Calculated properties

Compound, Case, Theory, Remark, Result
m-HfO2, silicon on the hafnium site, DD-RSH-CAM, -, "distance from the Si atom to its nearest neighbour, O (charge +4) 1.67 Å; displacement of the Si atom from the lattice site (charge +4) 0.58 Å; distance from the Si atom to its nearest neighbour, O (charge +2) 1.63 Å; displacement of the Si atom from the lattice site (charge +2) 0.65 Å; distance from the Si atom to its nearest neighbour, O (charge 0) 1.63 Å; displacement of the Si atom from the lattice site (charge 0) 0.53 Å"
amorphous InGaZnO4, "Zn atom (bonded to 4 O; 2.07 Å from the defect) at an O vacancy (charge +2; the missing O was bonded to 1 Ga and 3 Zn; nearest metals Zn at 2.1 Å, Zn at 2.1 Å, Ga at 2.1 Å, Zn at 2.3 Å and Ga at 3.1 Å)", r2SCAN meta-GGA, "such values missed their lab check; a learned potential made the glass; the sign means little, as η is near 1", quadrupole coupling C_Q of ⁶⁷Zn -22.6 MHz; field-gradient asymmetry η 0.95
"Ru (0001), bare", "reaction BuCHCH2 → C6H11* + H* (by C-H scission; BuCHCH2 = 1-hexene), 10 Pa gas pressure, 1.01 nm² cell", transition-state theory on r²SCAN+rVV10, this method missed its lab check on sticking probabilities, Arrhenius activation energy of the reaction from the adsorbed state (250 °C) 0.15 eV; log10 of the prefactor of the reaction from the adsorbed state in s⁻¹ (250 °C) 13.3; log10 of the rate constant of the reaction from the adsorbed state in s⁻¹ (250 °C) 11.8; log10 of the reverse rate constant in s⁻¹ (250 °C) 6.8; log10 of the reaction probability per collision (250 °C) 0.0
densified a-SiO2, "one NH3 molecule, transition state at a single cell's bottleneck: centre to nearest atom of the empty glass 2.05 Å, ring composition 6 Si and 6 O, shortest guest–glass separation H···O 1.70 Å", r²SCAN+rVV10, the glass is a bond-switching model; a lower path may be missing, harmonic wavenumber of the guest with the glass held still (7th highest mode) 860 cm-1; harmonic wavenumber of the guest with the glass held still (8th highest mode) 770 cm-1; harmonic wavenumber of the guest with the glass held still (9th highest mode) 560 cm-1; harmonic wavenumber of the guest with the glass held still (10th highest mode) 470 cm-1; harmonic wavenumber of the guest with the glass held still (11th highest mode) 310 cm-1